DFT results

| Compound | System | Functional | Remark | Eb (positive = bound) vs. H_i at 6.8 Å depth in 4H-SiC, EF = E_VBM of 4H-SiC [eV] | H binding energy, interstitial reference 6.8 Å into the 4H-SiC (positive = bound), EF at the 4H-SiC midgap [eV] | Energy gained by moving H from an interstitial site 6.8 Å into 4H-SiC to the bound site, EF at the conduction-band edge of 4H-SiC [eV] |
|---|---|---|---|---|---|---|
| P on Si's site with added H near the interface of nitrided SiO2 on 4H-SiC(11-20) | depth 2.2 Å in 4H-SiC, interface 1 | HSE06 | one site in one model; its depth differs with its charge; not checked against measurements | 1.68 | 1.68 | 0.86 |